Simulation summary

crystal & space group & method & result & experiment \\
\hline
BiPd$_8$Fe$_2$ & C2/m & DFT-r2SCAN & average partial charge on iron by Bader partitioning 0.82 e; average partial charge on palladium by Bader partitioning -0.28 e; average partial charge on bismuth by Bader partitioning 0.61 e & - \\
CePa3Se8 & R-3m & r²SCAN+rVV10 & (ρλ)_max (worst transport axis) 636 ×10⁻¹⁶ Ω m²; charge-current spin polarization P$_j$ 100 % & - \\
SnNS & P2$_1$/c & DFT-HSE06 & computed band gap 1.9 eV & - \\
Cr2NiPt6 & Fmmm & DFT-r2SCAN & net magnetization 0.0 μ_B/atom & - \\
Sr2NiZn2P3 & P63/mmc & DFT-r2SCAN & cell volume per atom 20 Å³/atom & - \\
La2Ir4AuAs3 & P-4m2 & DFT-r2SCAN & cell volume per atom 19 Å³/atom & - \\
RhZrHf & P4/mmm & DFT-r2SCAN & 450 nm reflectance 52 %; 550 nm reflectance 60 %; 633 nm reflectance 55 %; 650 nm reflectance 55 % & - \\
umbite (K$_2$ZrSi$_3$O$_9$·H$_2$O) & - & r²SCAN shifted to the HSE06 gap & zero-frequency electronic refractive index 1.59; clamped-ion dielectric permittivity ε(∞) 2.52; refractive index at 589 nm 1.60; static electronic birefringence 0.015; optical anisotropy Δn (589 nm) 0.016; Abbe number 60 & refractive index 1.596 (umbite, single crystal, at 589 nm, least principal value) \\
Pb$_2$K$_2$TeSe$_2$ & C2/m & r²SCAN+rVV10 & average partial charge on potassium by Bader partitioning 0.80 e; average partial charge on lead by Bader partitioning 0.77 e; average partial charge on tellurium by Bader partitioning -1.10 e; average partial charge on selenium by Bader partitioning -1.02 e & - \\
WN$_2$ & P6$_4$22 & DFT-r2SCAN & n-type DOS effective mass 0.30 m0; CB effective density of states at room temperature 4.2e+18 cm⁻³; E$_{CB2}$ − E$_{CB1}$ 1.27 eV; effective mass of holes 0.89 m0; valence-band density-of-states effective mass 2.0 m0; effective valence band density of states (300 K) 6.8e+19 cm⁻³ & - \\
TaPd4Cu & C2/m & DFT-r2SCAN & average partial charge on tantalum by Bader partitioning 1.62 e; average partial charge on palladium by Bader partitioning -0.43 e; average partial charge on copper by Bader partitioning 0.12 e & - \\
Pb3SnTe4 & P4/mmm & r²SCAN+rVV10 & conduction-band effective mass 0.20 m0 & - \\
PdNiSc & C2/m & DFT-r2SCAN & Fermi-level DOS projected onto Sc 3d orbitals (per eV per Sc atom) 0.48; Fermi-level DOS projected onto Ni 3d orbitals (per eV per Ni atom) 0.25; Fermi-level DOS projected onto Pd 4d orbitals (per eV per Pd atom) 0.12 & - \\
Hf2ZrIn & I4/mmm & DFT-r2SCAN & EFG tensor eigenvalue V$_{zz}$ for Hf 3.26 ×10²¹ V/m²; asymmetry parameter η of the Hf EFG tensor 0.00; size of the Hf NMR quadrupolar coupling C$_Q$ 265 MHz; highest-frequency Hf NQR line 56.9 MHz; EFG tensor eigenvalue V$_{zz}$ for Zr -10.8 ×10²¹ V/m²; asymmetry parameter η of the Zr EFG tensor 0.00 & - \\
Al$_2$Pt$_2$PdMnTi$_2$ & P$\bar{4}$m2 & DFT-r2SCAN & size of the Mn NMR quadrupolar coupling C$_Q$ 1.30 MHz; highest-frequency Mn NQR line 0.390 MHz; EFG tensor eigenvalue V$_{zz}$ for Pd 1.26 ×10²¹ V/m²; asymmetry parameter η of the Pd EFG tensor 0.00; size of the Pd NMR quadrupolar coupling C$_Q$ 20.0 MHz; highest-frequency Pd NQR line 6.01 MHz & - \\
CeNa$_5$Se$_4$ & Immm & r²SCAN+rVV10 shifted to the HSE06 gap & direct optical absorption onset E$_{onset}$ at 1 μm⁻¹ 4.27 eV; computed offset of the absorption onset above the band gap 1.35 eV; direct optical absorption onset E$_{onset}$ at 10 μm⁻¹ 4.88 eV; direct absorption coefficient at 589 nm 0.00 per μm; ideal solar cell efficiency for a 0.5 μm thick absorber with direct absorption only 0.8 % & - \\
Bi$_2$InLiK$_2$ & Ibam & r²SCAN+rVV10 shifted to the HSE06 gap & zero-frequency electronic refractive index 3.25; clamped-ion dielectric permittivity ε(∞) 10.6; refractive index at 589 nm 3.46; static electronic birefringence 0.345; optical anisotropy Δn (589 nm) 0.340; direct optical absorption onset E$_{onset}$ at 1 μm⁻¹ 0.96 eV & - \\
PtTi$_2$C & R$\bar{3}$m & DFT-r2SCAN & rigidity modulus 92.2 GPa; E-modulus 241 GPa; ν 0.31; mass density 9.61 g/cm³; incompressibility K 210 GPa; universal anisotropy index A^U 1.5 & - \\
La2BiInO7 & Imma & DFT-r2SCAN & size of the In NMR quadrupolar coupling C$_Q$ 199 MHz; highest-frequency In NQR line 31.1 MHz & - \\
IrY$_3$Sr & P2$_1$/m & DFT-r2SCAN & total m$_s$ (with SOC) 0.08 μB per formula unit & - \\
Ni$_3$Y$_2$Ge$_2$ & C2/m & DFT-r2SCAN & λ at the reflectance dip 420 nm; reflectance at the local minimum of the reflection spectrum 40 % & - \\
Tb2RuOsP2O2 & P-4m2 & DFT-r2SCAN & DOS(E$_F$) (with SOC) 0.19 per eV per atom & - \\
W$_2$AlCuO$_8$ & P2/c & DFT-r2SCAN & heat of formation -2.3 eV/atom & - \\
AuAgCa & Imm2 & DFT-r2SCAN & (ρλ)_max (worst transport axis) 22.1 ×10⁻¹⁶ Ω m² & - \\
AlGaCa$_2$O$_5$ & Cmc2$_1$ & r²SCAN shifted to the HSE06 gap & zero-frequency electronic refractive index 1.83; clamped-ion dielectric permittivity ε(∞) 3.36; refractive index at 589 nm 1.86; static electronic birefringence 0.032; optical anisotropy Δn (589 nm) 0.033; Abbe number 50 & - \\
AuMo$_4$Nb$_5$ & P4/mmm & DFT-r2SCAN & density of states at the Fermi level 0.87 per eV per atom & - \\
Pd$_9$Ta$_2$Hf & I4/mmm & DFT-r2SCAN & Fermi-level DOS projected onto Hf 5d orbitals (per eV per Hf atom) 0.46; Fermi-level DOS projected onto Ta 5d orbitals (per eV per Ta atom) 0.58; Fermi-level DOS projected onto Pd 4d orbitals (per eV per Pd atom) 0.12 & - \\
Na2HP3O9 & P-1 & DFT-r2SCAN & heat of formation -2.2 eV/atom & - \\
RuSc$_6$P$_2$ & P$\bar{6}$2m & DFT-r2SCAN & T$_{CW}$ 221 K & - \\
Ga$_3$Nb$_2$Hf$_3$ & P6$_3$/mcm & DFT-r2SCAN & plasma frequency 2.51 eV; Fermi velocity v$_F$ (rms) 3.41 ×10⁵ m/s; ρ·λ 32.1 ×10⁻¹⁶ Ω m²; lowest plasma frequency ω$_p$ 2.15 eV; plasma frequency along the direction where it is highest 3.11 eV; resistivity–mean free path product along the best axis 26.1 ×10⁻¹⁶ Ω m² & - \\
Sn$_3$Ir$_4$ScSr$_2$ & P$\bar{4}$m2 & DFT-r2SCAN & real relative permittivity (n² − k²) at 633 nm 0.68; imaginary part of the dielectric function at 633 nm 15 & - \\
InCeCl$_4$ & C2/c & r²SCAN+U & cell volume per atom 33 Å³/atom & - \\